Computed values

Calculations on the product complex of the gas-phase protolysis Pt(MeCp)(CH3)3 + CH3C(O)OH → Pt(CH3C(O)O)(CH3)3 + MeCpH (singlet; MeCpH: 1-methylcyclopentadiene) with ωB97X-D3(BJ) yield a Pt-C distance (bond that the reaction breaks) of 2.48 Å, a Pt-C Mayer bond order (bond that the reaction breaks) of 0.47, a H-O distance (bond that the reaction breaks) of 2.67 Å, a H-O Mayer bond order (bond that the reaction breaks) of 0.00, a Pt-O distance (bond that the reaction forms) of 2.22 Å and a Pt-O Mayer bond order (bond that the reaction forms) of 0.64.

Calculations on the product complex of the gas-phase ligand exchange Pt(MeCp)(CH3)3 + Al(C2H5)3 → Pt(C2H5)(MeCp)(CH3)2 + Al(C2H5)2(CH3) (singlet) with ωB97X-D3(BJ) yield a Pt-C distance (bond that the reaction breaks) of 4.20 Å, a Pt-C Mayer bond order (bond that the reaction breaks) of 0.00, a Al-C distance (bond that the reaction breaks) of 3.25 Å, a Al-C Mayer bond order (bond that the reaction breaks) of 0.02, a Pt-C distance (bond that the reaction forms) of 2.07 Å and a Pt-C Mayer bond order (bond that the reaction forms) of 0.97.

With ωB97X-D3(BJ), we obtain for the gas-phase ligand exchange PtF6 + In(CH3)3 → Pt(CH3)F5 + In(CH3)2F (remark: a species has a lower, rearranged form; a species is a high-lying triplet, not what would really form) a Pt-C distance (new bond in the first product) of 2.07 Å, a Pt-C Mayer bond order (new bond in the first product) of 0.87 and a Hirshfeld charge on the Pt in the first product of 0.90 e.

With ωB97X-D3(BJ), we obtain for the product complex of the gas-phase silylation Pt(CH3)2(cod) + Si2Cl6 → Pt(SiCl3)(CH3)(cod) + SiCl3CH3 (singlet; cod: 1,5-cyclooctadiene) a Pt-C distance (bond that the reaction breaks) of 5.61 Å, a Pt-C Mayer bond order (bond that the reaction breaks) of 0.00, a Si-Si distance (bond that the reaction breaks) of 4.68 Å, a Si-Si Mayer bond order (bond that the reaction breaks) of 0.00, a Pt-Si distance (bond that the reaction forms) of 2.28 Å and a Pt-Si Mayer bond order (bond that the reaction forms) of 0.95.

Calculations on the gas-phase protolysis Pt(CH3)3Cp + HCOOH → Pt(HCOO)(CH3)3 + CpH with ωB97X-D3(BJ) yield a Pt-C distance (reacting bond in the first reactant) of 2.32 Å, a Pt-C Mayer bond order (reacting bond in the first reactant) of 1.37, a Hirshfeld charge on the Pt in the first reactant of 0.49 e, a H-O distance (reacting bond in the second reactant) of 0.97 Å and a H-O Mayer bond order (reacting bond in the second reactant) of 0.95.

With ωB97X-D3(BJ), we obtain for the gas-phase ligand exchange Pt(CH3)2(cod) + SiH2I2 → Pt(CH3)(cod)I + SiH2ICH3 (cod: 1,5-cyclooctadiene) a Pt-C distance (reacting bond in the first reactant) of 2.06 Å, a Pt-C Mayer bond order (reacting bond in the first reactant) of 0.93, a Hirshfeld charge on the Pt in the first reactant of 0.36 e, a Si-I distance (reacting bond in the second reactant) of 2.41 Å, a Si-I Mayer bond order (reacting bond in the second reactant) of 1.18 and a Hirshfeld charge on the Si in the second reactant of 0.24 e.

With ωB97X-D3(BJ), we obtain for the reactant complex of the gas-phase protolysis Pt(CH3O)(CH3)(cod) + CH3OH → Pt(CH3O)2(cod) + CH4 (singlet; cod: 1,5-cyclooctadiene) a Pt-C distance (bond that the reaction breaks) of 2.04 Å, a Pt-C Mayer bond order (bond that the reaction breaks) of 0.95, a H-O distance (bond that the reaction breaks) of 0.98 Å, a H-O Mayer bond order (bond that the reaction breaks) of 0.92, a Pt-O distance (bond that the reaction forms) of 3.69 Å and a Pt-O Mayer bond order (bond that the reaction forms) of 0.03.